{"compound": "Al7 Cu1 La2", "space_group": "P4mm", "method": "r2SCAN+rVV10", "density of states within about 0.4 eV of the Fermi level [states/eV per atom]": 0.345}
{"compound": "IrPt2PdSi4", "space_group": "Pm", "system": "neutral Ir-on-Pt antisite (next to 2 Pd, 2 Pt and 6 Si), 32-atom cell", "method": "PBE", "density of states within about 0.4 eV of the Fermi level [states/eV per atom]": 0.232}
{"compound": "Ge2 Rh2 Y1", "space_group": "I4/mmm", "method": "r2SCAN+SOC", "density of states within about 0.4 eV of the Fermi level [states/eV per atom]": 0.458}
{"compound": "Ge6 Nb1 Ta2", "space_group": "C222", "system": "titanium incorporated on the tantalum sublattice, 1 in 8", "method": "PBE", "density of states within about 0.4 eV of the Fermi level [states/eV per atom]": 0.348}